Calculated properties

r2SCAN+rVV10 with HSE06 band edges gives the Co (0001) [P63/mmc]/Na2Te (111) [Fm-3m] contact (remark: this method failed a lab check: a barrier's change between two metals on one substrate) an electron barrier of -0.105 eV and a hole barrier of 2.83 eV.